a film of Ag(001) on PtSi(011) was studied in r²SCAN+rVV10, where its ideal work of separation (W_sep) equals 2.12 J/m2, its work of adhesion (capped at twice the metal surface energy) equals 2.12 J/m2, its θc equals 50 ° and its interlayer distance at the interface equals 1.77 Å.

Within r²SCAN+rVV10, I-42d CuGaTe2(110) on F-43m AlSb(110) is found to have a separation work of 1.21 J/m2, a min. cross-interface atomic distance of 2.53 Å and a dipole at the interface of 0.02 eV.

CuAlSe2(101) (I-42d)/ZnSiAs2(101) (I-42d), fit 2 was studied in HSE06 (remark: this method missed its lab check), where its VBO (CuAlSe2 relative to ZnSiAs2) equals -0.96 eV and its CBO (CuAlSe2 relative to ZnSiAs2) equals -0.35 eV.

Within a dielectric-dependent hybrid+SOC, the KNbO3/SrSnO3 heterojunction, (001) orientation, at the in-plane lattice constant of KNbO3 (remark: this method failed a lab check: barrier for electrons) is found to have a CBO (SrSnO3 relative to KNbO3) of 0.934 eV.

ZnTe(110) with a Dy overlayer was studied in r2SCAN, where its areal energy density of the interface equals -2.17 J/m2.

Within r²SCAN+rVV10, InAs(110) (F-43m) covered by Ra(110) (Im-3m) is found to have a smallest cross-interface atomic separation of 3.25 Å and an interfacial dipole energy of -2.13 eV.

Within r2SCAN, CdS(000-1) with a PtGe overlayer is found to have an areal energy density of the interface of 0.89 J/m2.

Within r²SCAN+rVV10, Li(110) on TaN(10−11) (ε-TaN structure) (remark: this method failed its lab check) is found to have an ideal work of separation (W_sep) of 2.27 J/m2, a work of adhesion (capped at twice the metal surface energy) of 1.10 J/m2 and a θc of 0 °.